Computed values

r²SCAN predicts that trigonal Fe₃GaBa₂O₈ in #143 (remark: not the ground state) has a mean atomic volume of 16.3 Å³ per atom.